1. ordered Mg0.5Zn0.5Se (P3m1, No. 156), +1.6% equibiaxial strain in (0001): PET-OMAD-S+D3(BJ) (machine-learned potential) strain energy per atom 3.481 meV/atom, avg. in-plane stress (+ = tension) 1.454 GPa
2. rocksalt niobium carbide, (001)-plane biaxial strain: +2.25%, cell clamped out of plane: GGA-PBE average nearest-neighbor distance ⟨d_NN⟩ 2.238 angstrom, minimum distance from Nb to its nearest neighbors 2.238 angstrom, maximum first-shell bond length around niobium 2.288 angstrom
3. Ga3Al2Sb5 (R3m): PET-OMAD-S (machine-learned potential) volume per atom 29 A^3/atom
4. ordered W0.4Mo0.6N (P-6m2, No. 187), -0.8% equibiaxial strain in (0001): GGA-PBEsol volume per atom 10 A^3/atom
5. FeCo2Pt (P2/m, No. 10): DFT-LDA net spin moment 1.5 Bohr magnetons per atom
6. Sr2PbTiO6 (P4/mmm, No. 123): GGA-PBEsol effective mass of electrons 0.22 m0
7. magnesium germanium phosphide (Pna2_1, No. 33): GGA-PBE (remark: without LO-TO splitting) highest Γ-point phonon frequency 373 cm⁻¹
8. ZrSSe (P-3m1): PBE+D3(BJ) volume per atom 23 A^3/atom